DFT results

Q: What does B2GP-PLYP-D3(BJ)//ωB97X-D3(BJ) give for homolysis of the NbF$_4$(thf)–F bond in gas-phase NbF$_5$(thf) (thf: tetrahydrofuran) (remark: not checked against measurements)?
A: The bond dissociation energy at 0 K is 5.45 eV.

Task: estimate the PBEsol on HSE06 geometries result for the Ni$_{\mathrm{Si}}$ defect in beta-SiC (3C polytype, charge -1, spin 3/2, about Td symmetry, nucleus: Ni with 4 C at 1.98 Å, part of the defect and with the most spin) (remark: not checked against measurements).
Answer: quadrupole coupling eQVzz/h of ⁶¹Ni 0.00 MHz

Task: estimate the harmonic transition-state theory on optB88-vdW//rev-vdW-DF2 result for the reaction CNH* → CN* + H* on Al-terminated NiAl(100) (remark: the same calculation in rev-vdW-DF2 missed its lab check on barriers).
Answer: log10 of the forward rate constant in s⁻¹ (200 °C) -1.7, log10 of the forward rate constant in s⁻¹ (300 °C) 1.0, log10 of the forward rate constant in s⁻¹ (400 °C) 2.9 and log10 of the backward rate constant in s⁻¹ (300 °C, per site at unit coverages) -0.7

Q: What does r2SCAN with semicore states give for an O atom (bonded to 3 In at 2.05 to 2.12 Å) in a-InZnO (In:Zn = 2:1) (no defects, quench #5) (remark: such values missed their lab check; a learned potential made the glass)?
A: The quadrupole coupling C_Q of ¹⁷O is 5.52 MHz.